Formula; System; Method; Remark; Result
surface step RuCl2* + H* ⟶ RuCl* + HCl* on RuSi(110) with the CsCl structure and mixed Ru/Si termination; -; optB88-vdW//rev-vdW-DF2; the same calculation in rev-vdW-DF2 missed its lab check; reaction barrier referenced to the separately adsorbed reactants 1.54 eV
amorphous SiO2 with a surface Si-CH3 density of 4.1 nm⁻²; "N atom (in a molecule with no bond to the surface; bonded to 2 N) of intact adsorbed benzotriazole, adsorbate coverage of 0.69 per nm²"; r2SCAN+rVV10; one small patch, and a learned potential made the glass; "min. N-N bond distance 1.29 Å; longest N–N bond length 1.35 Å; height h above the top non-H atom of the adsorbate-free slab -1.7 Å"
amorphous In-Ga oxide (In:Ga = 2:1); Ga atom (bonded to 5 O at 1.86 to 2.04 Å), defect-free, quenched sample 2; r2SCAN with semicore states; "such values missed their lab check; a learned potential made the glass"; NQCC C_Q for Ga-71 9.3 MHz
dissociative electron ionisation of an isolated IrCl(NH2) molecule giving neutral Ir(NH2), Cl⁺ and 2 outgoing electrons; -; B2GP-PLYP-D3(BJ)//ωB97X-D3(BJ); "not checked against measurements; a ground state's spin is unsure; spin-contaminated"; reaction threshold energy from thermochemistry at 0 K 16.66 eV
dissociative attachment process e + TaO2Br → Br + TaO2⁻ in the gas phase; -; B2GP-PLYP-D3(BJ)//ωB97X-D3(BJ); not checked against measurements; reaction threshold energy from thermochemistry at 0 K 1.82 eV
Ga in place of one Si atom 2.7 Å below the Si-terminated hexagonal MoSi2(10-11) surface; -; rev-vdW-DF2; this method missed its lab check on pure metals; "substitution energy E_sub with GaH3 gas minus 3/2 H2 as the Ga reservoir and solid Si as the Si reservoir -1.00 eV; solute segregation energy (zero at the corresponding site 4.5 Å deep, negative where this site is more stable) 0.00 eV"
(O2)_i in a-InZnO (In:Zn = 5:1); void-adjacent site, q = 0 geometry: triplet O2, no metal bond on one O, d(O–In) = 2.46 Å for the other, EF = E_CBM, referenced to gas-phase O2; DFT-r2SCAN; "a learned potential made the glass; not checked against measurements, and a related check on crystals missed; without dispersion; one site in one model"; "E^f (q = 0) 0.58 eV; E^f (q = -1) 0.29 eV"
subsurface O interstitial in Al3Sc(111) (Al/Sc termination); O adlayer at 10.3 at./nm² (9 at./cell), most weakly held atom buried at its energetically preferred site no more than 2.15 Å down, rest of the layer still on the surface; rev-vdW-DF2; the layer reconstructs the surface, and other reconstructions may be lower; "max. host atom displacement (combined effect of all O in the cell) 1.12 Å; total host strain energy E_strain from all O atoms in the cell 2.15 eV"
gas-phase fragmentation of the GeCl2(CO)⁻ anion to GeCl(CO)⁻ and atomic chlorine; -; ωB97M-V//ωB97X-D3(BJ); not checked against measurements; D(0 K) 3.70 eV
gas-phase reaction MoOI2 → MoI2 + O; -; a collision-limit estimate on CCSD(T)//PBE0-D3(BJ) with Lindemann falloff; not checked against measurements; decadic logarithm of the maximum rate coefficient in s⁻¹ at 300 °C in 100 Pa of N2 -44.0
polar dissociation of an isolated CH3CHF2 molecule by electron impact to isomerized CHF2CH2⁺ and H⁻; parent molecule: 1,1-difluoroethane; r2SCAN-D4//ωB97X-D3(BJ); not checked against measurements; reaction threshold energy from thermochemistry at 0 K 11.14 eV
surface reaction CH2CCH2(ads) + O(ads) → CH2CCH(ads) + OH(ads) on Ir(211); -; harmonic transition-state theory on rev-vdW-DF2; this method missed its lab check on barriers; "log10 of the forward rate coefficient in s⁻¹ per surface site at 200 °C, for unit coverages of the reactants -3.5; log10 of the forward rate coefficient in s⁻¹ per surface site at 300 °C, for unit coverages of the reactants -0.5; log10 of the forward rate coefficient in s⁻¹ per surface site at 400 °C, for unit coverages of the reactants 1.7; 300 °C reverse rate constant per site at unit coverages, log10(k/s⁻¹) -2.2"
Cu(111) (clean surface); "reaction HfCp(NMe2)3 → Hf(C5H5)(NMe2)2* + NMe2* (HfCp(NMe2)3 = (cyclopentadienyl)tris(dimethylamido)hafnium) at a full inhibitor layer of acetylacetone (enol) (bound by Hacac → C5H7O2* + ½ H2; 2.7 per nm²), at a gas pressure of 10 Pa, in a 1.48 nm² simulation cell"; transition-state theory on rev-vdW-DF2//r2SCAN+rVV10; "not checked against measurements; a structure isn't fully relaxed; from a constrained structure, not a true saddle; the final products' energy is unknown; the inhibitors move aside, over an unknown barrier; with estimated vibrations"; "log10 of the site-normalized net reaction rate in s⁻¹ at 150 °C, with competing channels neglected -26.8; log10 of the site-normalized net reaction rate in s⁻¹ at 250 °C, with competing channels neglected -22.8; log10 of the site-normalized net reaction rate in s⁻¹ at 350 °C, with competing channels neglected -20.0"
H–Si(100)(2×1) with one Si–H bond per dimer atom; "C atom (in C4H12NSi; bonded to 2 H, N and C; one of 2 alike) of the adsorbed product of the step Si-H* + SiH2(NEt2)2 → Si-SiH2(NEt2)* + HNEt2, adsorbate coverage of 0.85 per nm²"; r2SCAN ΔSCF on r2SCAN+rVV10 geometries; "its lab check passed, but had no case like this; the product may have lower forms"; C 1s XPS binding energy referred to the vacuum level of the surface before adsorption and calibrated to a single measured peak 290.53 eV
*SiClI3 → *SiClI2 + *I on NiSi2(111) (Si-terminated); -; optB88-vdW//rev-vdW-DF2; the same calculation in rev-vdW-DF2 missed its lab check; "activation barrier relative to the adsorbed reactant 0.27 eV; TS energy vs. gas-phase reactant -0.58 eV"
pristine CoSi2(111) terminated by a complete Si–Co–Si triple layer; Al atom (bonded to 3 C, and to Si and Co of the surface) of intact adsorbed AlMe3, adsorbate coverage of 0.91 per nm²; r2SCAN on r2SCAN+rVV10 geometries; at best metastable, as a reacted form is lower; "Bader charge on Al in the ground state 2.21 e; Bader charge of Al with the core hole (hole charge included) 1.74 e; screening electrons gained by the adsorbate with the core hole (Bader count, which overstates charge transfer) 1.05"
gas-phase dissociative ionization e⁻ + MoO2Cl(OEt) → MoO2Cl⁺ + OEt + 2 e⁻; -; B2GP-PLYP-D3(BJ)//ωB97X-D3(BJ); "not checked against measurements; a structure keeps a stray imaginary mode"; reaction threshold energy from thermochemistry at 0 K 13.46 eV
beta-silicon nitride; Si-site Er, q = -1, defect density 1×10²⁰ cm⁻³, RTA at 300 K, without phonon-carrier scattering; HSE06 (partly with r2SCAN force constants) + T-matrix and Boltzmann transport; "the same calculation in r2SCAN missed its lab check on dopants that give free carriers; the defect's scattering is probably a little low; this method makes the pure crystal's conductivity far too high"; "phonon frequency at 50% thermal conductivity accumulation 5.5 THz; phonon mean free path at 50% cumulative thermal conductivity 34 nm"
gaseous Au(PMe3)⁻; singlet, in loosely held pieces, anion of: (trimethylphosphine)gold; ωB97X-D3(BJ); -; Hirshfeld charge on Au -0.79 e
Ru(10-11) slab with a single O-for-Ru substitution at 0.3 Å depth; O does not stay on-site when relaxed; RPBE on rescaled rev-vdW-DF2 geometries; "the same calculation in rev-vdW-DF2 missed its lab check on pure metals; metastable, as the impurity lies lower away from the site"; "substitution energy ΔE_sub (O reservoir: H2O gas minus H2, Ru reservoir: solid Ru) 1.06 eV; solute segregation energy (zero at the corresponding site 4.4 Å deep, negative where this site is more stable) -3.02 eV"
a vacancy of O at the 180° domain wall on (100) in polar orthorhombic (Pca21) ZrO2; with the tetragonal pattern reversed and the polar layers in register, charge 0, defect at (0.25, 0.75, 0.25) of the non-polar parent's cell, 3-fold O site, one defect per 51 Å² of wall; PBEsol on r2SCAN+rVV10 geometries; not checked against measurements; abs(ΔE) between the two domains 0.001 eV
reaction CF3CH2CH3(g) + e⁻ → CF3CH2⁻(g) + CH3⁺(g) + e⁻; parent molecule: 1,1,1-trifluoropropane; B2GP-PLYP-D3(BJ)//ωB97X-D3(BJ); not checked against measurements; reaction threshold energy from thermochemistry at 0 K 12.27 eV
the gas-phase dissociative ionization e⁻ + Ge(NH2)4 → Ge(NH2)3⁺ + NH2 + 2 e⁻; -; r2SCAN-D4//ωB97X-D3(BJ); not checked against measurements; reaction threshold energy from thermochemistry at 0 K 9.66 eV
gaseous RhS2⁺; rearranged, cation of: rhodium disulfide; ωB97M-V//ωB97X-D3(BJ); a ground state's spin is unsure; multiplicity of the most stable spin state 3